With DFT (r2SCAN), we obtain for tetragonal (P42/nmc) Hf0.5Zr0.5O2 with N on 3.12% of the anion sites and compensating vacancies on 1.56% of the O sites (clamped to the polar phase's (001) plane at 0% biaxial strain, in its own lowest orientation, one quasi-random Hf16Zr16O61N2 cell) (remark: not checked against measurements; the tetragonal cell is distorted, and is tetragonal only on average) a calculated Eg (counting any defect levels) of 4.19 eV. With r²SCAN+rVV10//rev-vdW-DF2, we obtain for the reaction MoO2Cl2(g) + 3 SiH4(g) → Mo(s) + SiCl2(g) + 2 SiH3OH(g) + 2 H2(g) (remark: this method missed its lab check, putting depositions too far uphill) a ΔE_elec of reaction of -0.95 eV, a reaction free energy ΔG(T = 200 °C, pi = 1 bar for each gas) of -1.56 eV, a reaction free energy ΔG(T = 300 °C, pi = 1 bar for each gas) of -1.71 eV and a reaction free energy ΔG(T = 400 °C, pi = 1 bar for each gas) of -1.87 eV. Calculations on a Zn atom (bonded to 4 O; 3.05 Å from the defect) at an O vacancy (charge +2; the missing O was bonded to 1 In and 3 Zn; nearest metals Zn at 1.9 Å, In at 2.6 Å, Zn at 2.7 Å, Zn at 2.7 Å and Zn at 3.1 Å) in amorphous In-Zn mixed oxide with a molar In-to-Zn ratio of 1:3 with HSE06 on r²SCAN geometries (remark: such values missed their lab check; a learned potential made the glass) yield a ⁶⁷Zn NMR quadrupolar coupling parameter C_Q of 36.6 MHz. Calculations on a Zn atom (bonded to 4 O and 1 H; to 4 O without the defect; 1.76 Å from the defect) at interstitial H (charge -1; as H on metal; nearest metals Zn at 1.7 Å, Zn at 1.8 Å, Ga at 2.5 Å, Zn at 3.1 Å and Ga at 3.3 Å) in amorphous Ga-Zn mixed oxide with a molar Ga-to-Zn ratio of 1:1 with HSE06 on r²SCAN geometries (remark: such values missed their lab check; a learned potential made the glass; usually not the lowest form at this charge) yield a ⁶⁷Zn NMR quadrupolar coupling parameter C_Q of 14.8 MHz. With LAK on r²SCAN geometries, we obtain for an In atom (bonded to 5 O; 2.87 Å from the defect) at interstitial H (charge +1; as a hydroxyl; nearest metals Ga at 2.5 Å, In at 2.6 Å, In at 2.7 Å, In at 2.9 Å and Ga at 2.9 Å) in amorphous InGaZnO4 (remark: such values missed their lab check, which had only other elements; a learned potential made the glass; includes a lasting rearrangement of the glass) a quadrupole coupling constant C_Q of ¹¹⁵In of -201 MHz. Calculations on V_O with added N near the a-Al2O3/a-In3GaZn2O8 interface (0.4 Å deep in a-In3GaZn2O8, measured from interface 1) with HISS (remark: one site in one model; shallow levels aren't counted; the passivant doesn't stay bonded at the defect) yield an equilibrium charge state for EF = E_VBM of a-In3GaZn2O8 of 2 e and a defect charge state with the Fermi level at the conduction band edge of amorphous In3GaZn2O8 of -1 e. With transition-state theory on r²SCAN+rVV10 (no better than guessing on published processes), we obtain for the initial uptake of bis(ethylcyclopentadienyl)ruthenium after the inhibitor C6H6 (100 Pa; a full layer wherever it stays) on bare Ru(0001) versus methylated amorphous SiO2 (a model of SiOCH), with 2.8 Si-CH3 and 1.4 OH per nm² (precursor at 10 Pa) (remark: this method missed its lab check on sticking probabilities; first steps on ideal surfaces, not a film's selectivity; one patch of a glass that a learned potential made; the limits are for a further step that takes 1 s or no time; the slab may have a lower form; this approach missed its lab check on selectivity; uptake on Ru(0001) is rough; uptake on SiOCH may be too high) a lower bound on log10(r_uptake on Ru(0001) / r_uptake on SiOCH) at 150 °C of 5.1 and an upper limit of the common logarithm of the uptake rate on Ru(0001) divided by that on SiOCH, 150 °C of 9.0. With PBEsol on r²SCAN+rVV10 geometries, we obtain for a short-circuited capacitor of tetragonal P4mm PbTiO3(001) with VN(001) electrodes (17 cation planes thick, ending in PbO, rock-salt VN strained to fit the film, abrupt single-domain model) (remark: the same calculation in HSE06 missed its lab check; the electrode is strained by up to 5.3%; carriers spilled into the film in r2SCAN+rVV10, so barriers and fields reflect a pinned band edge, not the interface) a φBn at the interface where P points from the electrode into the film of -0.11 eV, a Schottky barrier for electrons ΦBn (P toward the contact) of -0.05 eV, a hole Schottky barrier height with polarization pointing away from the interface of 1.82 eV and a Schottky barrier for holes ΦBp (P toward the contact) of 1.76 eV.